DFT results

formula  system  theory  remark  energy of dissociation at 0 K [eV]
the gas-phase dissociation NiO2⁺ → NiO⁺ + O  -  ωB97M-V//ωB97X-D3(BJ)  not checked against measurements; spin-contaminated  1.40
gas-phase dissociation HfF(NMe2)⁺ → Hf(NMe2) + F⁺  -  ωB97M-V//ωB97X-D3(BJ)  not checked against measurements  17.65
dissociation of gaseous HfCl3(OH)⁻ into HfCl3⁻ and OH  -  ωB97M-V//ωB97X-D3(BJ)  not checked against measurements  5.11
the gas-phase dissociation Al2Me6⁺ → AlMe3⁺ + AlMe3  -  ωB97M-V//ωB97X-D3(BJ)  not checked against measurements  1.31
anion dissociation (SbOF3⁻ → SbOF2 + F⁻, gas phase)  -  ωB97M-V//ωB97X-D3(BJ)  not checked against measurements; unsure, as CCSD(T) disagrees  3.14
unimolecular decomposition of the free FeCl2(CO)3 cation to Cl + FeCl(CO)3⁺  -  ωB97M-V//ωB97X-D3(BJ)  not checked against measurements; a ground state's spin is unsure  1.67
the gas-phase dissociation MoF2(OH)⁺ → MoF(OH)⁺ + F  -  ωB97M-V//ωB97X-D3(BJ)  not checked against measurements  4.69
the gas-phase dissociation OsCl4⁺ → OsCl3⁺ + Cl  -  ωB97M-V//ωB97X-D3(BJ)  not checked against measurements  2.48
the gas-phase dissociation Ir(acac)(cod)⁻ → Ir(cod)⁻ + acac  acac: acetylacetonato, cod: 1,5-cyclooctadiene  ωB97M-V//ωB97X-D3(BJ)  not checked against measurements  4.97
the gas-phase dissociation TaH2Cl2⁺ → TaH2Cl⁺ + Cl  -  ωB97M-V//ωB97X-D3(BJ)  not checked against measurements  5.01
unimolecular decomposition of the free MoO2Br2 cation to Br + MoO2Br⁺  -  ωB97M-V//ωB97X-D3(BJ)  not checked against measurements  1.73
unimolecular decomposition of the free FeF(CO)2 cation to F + Fe(CO)2⁺  -  ωB97M-V//ωB97X-D3(BJ)  not checked against measurements  3.91
anion dissociation (VO(NH2)⁻ → V(NH2) + O⁻, gas phase)  -  ωB97M-V//ωB97X-D3(BJ)  not checked against measurements; unsure, as CCSD(T) disagrees  5.87
gas-phase dissociation VO(OMe)2⁻ → V(OMe)2 + O⁻  -  ωB97M-V//ωB97X-D3(BJ)  not checked against measurements; unsure, as CCSD(T) disagrees  5.54
the gas-phase dissociation GaCl3(OH2)⁺ → GaCl2(OH2)⁺ + Cl  -  ωB97M-V//ωB97X-D3(BJ)  not checked against measurements  0.84
gas-phase dissociation S(OMe)2⁺ → S(OMe) + OCH3⁺ (rearranged)  -  ωB97M-V//ωB97X-D3(BJ)  not checked against measurements  1.75
the gas-phase dissociation SiF2(SH)⁺ → SiF(SH) + F⁺  -  ωB97M-V//ωB97X-D3(BJ)  not checked against measurements  14.09
anion dissociation (AlCl2Br⁻ → AlCl2 + Br⁻, gas phase)  -  ωB97M-V//ωB97X-D3(BJ)  not checked against measurements  2.31
unimolecular decomposition of the free AlHBr2 cation to Br + AlHBr⁺  -  ωB97M-V//ωB97X-D3(BJ)  not checked against measurements  1.21
gas-phase reaction HfF3⁻ → HfF2⁻ + F  -  ωB97M-V//ωB97X-D3(BJ)  not checked against measurements  7.02
the gas-phase dissociation SiHCl2Br⁺ → SiCl2Br⁺ + H  -  ωB97M-V//ωB97X-D3(BJ)  not checked against measurements  0.82
gas-phase dissociation Ir(EtCp)(cod)⁻ → Ir(cod)⁻ + EtCp  cod: 1,5-cyclooctadiene  ωB97M-V//ωB97X-D3(BJ)  not checked against measurements; the ion is at best metastable  3.95
the gas-phase dissociation AlH3(NH3)⁺ → AlH3 + NH3⁺  -  ωB97M-V//ωB97X-D3(BJ)  not checked against measurements  2.33
the gas-phase dissociation BCl2(AsH3)⁺ → BCl2 + AsH3⁺  -  ωB97M-V//ωB97X-D3(BJ)  not checked against measurements  4.21